AsGa2AlP4 in P-4m2; DFT (PBEsol); density 3.567 g/cm³; mean distance to the nearest neighbour 2.382 Å; lattice constant a 3.898 Å; lattice constant c 11.19 Å; mean distance from the As site to its 4 nearest neighbours 2.499 Å
monoclinic LuYSc2O6 in Pm, No. 6; r2SCAN meta-GGA; hole mass (harmonic mean over directions) 0.956 m_e